Crystal & Space group & Functional & Average nearest-neighbor distance around C (CN = 5) [angstrom] \\
\hline
TaNbC$_{2}$ & #6 & DFT-r2SCAN & 2.201 \\